Simulation summary

Q: What does HSEsol give for Co4NiAl5 (space group P4/mmm)?
A: The density of states N(E) averaged over approximately E_F ± 0.2 eV is 0.287 states/eV per atom.